| Crystal | Space group | Theory | Polycrystalline shear modulus G [GPa] | Effective isotropic Young modulus Y [GPa] | Orientation-averaged Poisson's ratio | Elastic stiffness coefficient c11 [GPa] | Elastic stiffness coefficient c12 [GPa] | Elastic stiffness coefficient c13 [GPa] | experiment |
|---|---|---|---|---|---|---|---|---|---|
| Mg2Si | Fm-3m | SCAN | 52.3 | 121 | 0.161 | 131 | 24.1 | 24.1 | shear modulus 47.6 GPa (Voigt average from measured stiffnesses), Young's modulus 120 GPa (antifluorite), Poisson's ratio 0.18, C11 121 GPa, C12 22 GPa (single crystal, 298 K, adiabatic) |